Calculated properties

Compound	Symmetry	Functional	Remark	Magnetic moment per atom [μB per atom]
CeRhAs	Pnma	DFT (PBE)	-	0.00
Sr2Bi3	I4/mmm	r2SCAN meta-GGA	-	0.00
Cs3YF6	Fm-3m	DFT (PBE)	-	0.00
Ta2Ir2InSb	I-42d	DFT (PBE)	-	0.00
Nb(BF4)F4	P2/c	r2SCAN meta-GGA	-	0.00
Cs2ZrMo(CN)6	Fm-3m	r2SCAN meta-GGA	-	0.00
Zn3Ga2Te6	C2	r2SCAN meta-GGA	-	0.00
Rb3TiCl2F4	P4/mmm	r2SCAN meta-GGA	-	0.00
Li5Cr3O8	F222	r²SCAN+U	-	0.44
La2Mn3RuSi4	C2/m	r2SCAN meta-GGA	-	0.00
InCrO2	R-3m	r²SCAN+U	-	0.00
LuSeBr	Pmmn	r²SCAN+rVV10	-	0.00
KIrTaO6	Imm2	r²SCAN+rVV10	-	0.00
NaYBr4	P2/m	DFT (PBE)	-	0.00
MnUO4(CO3)	P2	r²SCAN+rVV10	the magnetic order is undecided	0.10
LaCu2O4	I41/a	DFT (PBE)	-	0.00
Sm3ZrBi5	P63/mcm	r2SCAN meta-GGA	4f moments left out	0.00
LiAlC	F-43m	HSE06 hybrid DFT	-	0.00
Au2O3	Fdd2	r2SCAN meta-GGA	-	0.00
HgPdS2	C2/m	r2SCAN meta-GGA	-	0.00
cubic Laves phase EuIr2	-	r2SCAN meta-GGA	-	2.06
PbPdO4	P2/m	r2SCAN meta-GGA	-	0.00
K4(CO3)(O2)	Cm	r2SCAN meta-GGA	-	0.00
CaCeF6	P42/m	r2SCAN meta-GGA	-	0.00